Within rev-vdW-DF2, ZrRh₂Cu (P4/mmm) is found to have a ΔH_f of -0.58 eV/atom.
TiNb₂Si₂C₅ (R3m) was studied in PBEsol, where its mean atomic volume equals 12.3 Å³ per atom.